1. 4H-SiC, defect pair of B replacing C and Cl replacing C, 4H polytype, charge -1, spin 1/2, on the hexagonal site of C and the quasi-cubic site of C, about C1 symmetry, nucleus: Si with 4 C at 1.89 to 1.90 Å and 1 Si at 2.65 Å, 2.65 Å from the atom with the most spin: HSE06 (remark: the isotropic part lacks core polarization) smallest-magnitude principal value of the ²⁹Si hyperfine tensor -22.4 MHz, ²⁹Si hyperfine parameter A2 (principal values ordered by magnitude) -22.6 MHz, largest-magnitude principal value of the ²⁹Si hyperfine tensor -25.9 MHz
2. Si, defect pair of a substitutional Au impurity and a substitutional In impurity, charge 0, spin 1, about C3v symmetry, nucleus: Si with 4 Si at 2.35 to 2.36 Å, 5.72 Å from the atom with the most spin, mean of 3 alike: HSE06 (remark: the ground state is unsure; the isotropic part lacks core polarization) smallest-magnitude principal value of the ²⁹Si hyperfine tensor -4.33 MHz, ²⁹Si hyperfine parameter A2 (principal values ordered by magnitude) -4.51 MHz, largest-magnitude principal value of the ²⁹Si hyperfine tensor -9.01 MHz